Computed values

We ran DFT-r2SCAN on Zr2AuB2 (110) (#65) (6.1 Å thick film) and found that its DOS within ~0.2 eV of EF is 0.599 states/eV per atom.
When the (110) surface of MgNi2Sb (Fm-3m) (10.8 Å film) is calculated with DFT (LDA), the DOS within ~0.2 eV of EF is 0.547 states/eV per atom.